DFT-HSE06 run on NaDySeS (R3m) (remark: 4f levels left out) finished: calculated bandgap = 2.8 eV
DFT-r2SCAN run on CrAsTe (Pca21) finished: hole effective density of states (Nv) at 300 K = 1.5e+19 cm⁻³, energy offset ΔE to the next same-spin valence band = 0.19 eV, absolute energy difference between the majority- and minority-spin VBMs = 0.16 eV
DFT-r2SCAN run on Hf-In compound HfIn3 (I4/mmm) finished: PDOS(E_F) of hafnium 5d orbitals per eV per atom of Hf = 0.71, PDOS(E_F) of indium 5s orbitals per eV per atom of In = 0.018, PDOS(E_F) of indium 5p orbitals per eV per atom of In = 0.13
DFT-r2SCAN run on La-Ru-Al compound La2RuAl (P63cm) finished: spectral reflectance R(λ) at 450 nm = 55 %, spectral reflectance R(λ) at 550 nm = 53 %, spectral reflectance R(λ) at 633 nm = 52 %, spectral reflectance R(λ) at 650 nm = 52 %
r2SCAN with spin–orbit coupling run on Cs2La2HfS6 (cesium lanthanum hafnium sulfide) (C2/m) finished: r2SCAN band gap with spin-orbit coupling = 2.64 eV
DFT-r2SCAN run on Ca5GeSi2 (I4/mcm) finished: EFG V_zz (Ge) = -1.45 ×10²¹ V/m², quadrupole asymmetry parameter for germanium = 0.00, Ge quadrupolar coupling constant C_Q (absolute value) = 6.89 MHz, Ge NQR frequency ν_NQR (highest line) = 1.15 MHz, EFG V_zz (Si) = 3.09 ×10²¹ V/m², quadrupole asymmetry parameter for silicon = 0.42
r2SCAN+rVV10 run on CaSnSe2F (P4/nmm) finished: volume-normalized absorption cross section of a small nanosphere in water (400–700 nm) = 9.3 μm²/μm³, volume-normalized absorption cross section of a small nanosphere in water (700–1350 nm) = 19 μm²/μm³
DFT-r2SCAN run on HfVPd6 (P4/mmm) finished: perceptual lightness L* = 83, CIELAB a* = 0.00, b* = -3, C* value in CIELAB color space = 3
r2SCAN shifted to the HSE06 gap run on K2CuPdF6 (I4/mmm) finished: refractive index extrapolated to infinite wavelength = 1.77, high-frequency dielectric constant = 3.14, n(589 nm) = 1.86, long-wavelength birefringence = 0.057, birefringence value (Δn) at λ = 589 nm = 0.074, Abbe number V_d = 11
r2SCAN+rVV10 shifted to the HSE06 gap run on C15H20Cl2NRh (P21/m) finished: direct absorption edge (α = 1 μm⁻¹) = 3.78 eV, calculated blueshift of the absorption onset from the bandgap = 0.01 eV, direct absorption edge (α = 10 μm⁻¹) = 3.99 eV, optical absorption coefficient for vertical transitions at a wavelength of 589 nm = 0.00 per μm, ideal solar cell efficiency η (thickness L = 0.5 μm, direct absorption) = 0.3 %
DFT-HSE06 run on La2Au2SnGe (lanthanum gold tin germanide) (P3m1) finished: calculated band gap with SOC = 0.00 eV
r2SCAN+U+rVV10 shifted to the HSE06 gap run on C4H8MnN2O6 (C2/c) finished: direct absorption edge (α = 1 μm⁻¹) = 4.91 eV, calculated blueshift of the absorption onset from the bandgap = 0.09 eV, direct absorption edge (α = 10 μm⁻¹) = 6.76 eV, optical absorption coefficient for vertical transitions at a wavelength of 589 nm = 0.00 per μm, ideal solar cell efficiency η (thickness L = 0.5 μm, direct absorption) = 0.0 %
DFT-HSE06 run on InRhSbO6 (P-31c) finished: calculated minimum direct band gap = 1.30 eV
DFT-r2SCAN run on Ir-Cu-Ga compound IrCu5Ga2 (Pbam) finished: formation energy = -0.1 eV per atom
r2SCAN+rVV10 run on LaGaSe2 (Pm) finished: dE_g/dP = -17.7 meV/GPa, calculated volume deformation potential of the band gap a_V = 1.15 eV, calculated direct-gap volume deformation potential a_V = 0.51 eV, bulk modulus B = 64.8 GPa
r2SCAN+rVV10 run on SrLa2InO (strontium lanthanum indium oxide) (P4/mmm) finished: number of 5p electrons per indium atom in filled states = 2.6, In 5p-band center vs. E_F (occupied states) = -1.28 eV, number of 2p electrons per oxygen atom in filled states = 4.9, O 2p-band center vs. E_F (occupied states) = -5.34 eV
DFT-r2SCAN run on Ti2CoZn (P4/mmm) finished: net magnetic moment μ = 0.0 Bohr magnetons per atom
r2SCAN+rVV10 run on Ca2Ni (C2/m) finished: ⟨V_Bader⟩(Ca) = 21.1 Å3, ⟨V_Bader⟩(Ni) = 40.0 Å3
DFT-r2SCAN run on Y4Sn2N (yttrium tin nitride) (I4/mmm) finished: bulk resistivity times mean free path along the axis where the product is largest = 34.4 ×10⁻¹⁶ Ω m², degree of transport spin polarisation = 23 %
DFT-r2SCAN run on LaFeSiN (P4/nmm) finished: number of 5d electrons per lanthanum atom in filled states = 1.7, La 5d-band center vs. E_F (occupied states) = -3.25 eV, number of 4f electrons per lanthanum atom in filled states = 0.2, La 4f-band center vs. E_F (occupied states) = -2.48 eV, number of 3d electrons per iron atom in filled states = 6.8, Fe 3d-band center vs. E_F (occupied states) = -2.52 eV
DFT-r2SCAN run on AmMoN3 (americium molybdenum nitride) (C2/c) finished: number of 2p electrons per nitrogen atom in filled states = 3.9, N 2p-band center vs. E_F (occupied states) = -3.73 eV
DFT-r2SCAN run on Y-Fe compound YFe3 (R-3m) finished: K_0 = 109 GPa
DFT-HSE06 run on La6MgTe8 (lanthanum magnesium telluride) (Fm-3m) finished: calculated bandgap = 0.0 eV
DFT-r2SCAN run on Sr2MgF6 (strontium magnesium fluoride) (P21/c) finished: closest Mg–F contact distance = 1.94 angstrom, closest Sr–F contact distance = 2.43 angstrom